Q: What does DFT (r2SCAN) give for Co3PdRh (Cmmm, no. 65) (remark: doubtful: it includes the strain energy of another functional's geometry)?
A: The E_mix (ref. Rh2Co3 and Pd2Co3, both I4/mmm) is 15.44 meV/atom.